First-principles data

formula, case, theory, remark, result
reaction HI* → H* + I* on Ir(111) precovered with 1.9 (MeCp) per nm², 1.61 nm² cell, harmonic transition-state theory on RPBE//rev-vdW-DF2, any barrier to entering the layer is left out; the saddle is mainly another motion than the bond's breaking, "log10 of the reaction probability per collision from the gas (300 °C, if the layer doesn't block it) -7.0"
unfunctionalized GaN(10-10), "ordered monolayer of the carboxylic acid C12H24O2 (R-COOH → RCOO* + H*, R = undecyl, H* on a surface anion), 2.43 molecules per nm², 2 per cell", r²SCAN+rVV10 on rev-vdW-DF2 geometries, not checked against measurements, "reaction energy per molecule (from the uncoated surface and the gas, negative if favourable) -4.48 eV"